{"compound": "half-Heusler ScNiSb", "space_group": "F-43m", "system": "+1.2% uniaxial strain along [001]", "method": "PBEsol", "strain energy per atom [meV per atom]": 1.457, "uniaxial tensile stress (negative in compression) [GPa]": 2.170}